{"compound": "orthorhombic K₃F₂Br", "space_group": "No. 71", "system": "uniaxially strained by +1.5% along [100]", "method": "DD-r²SCANH", "calculated band gap [eV]": 8.44}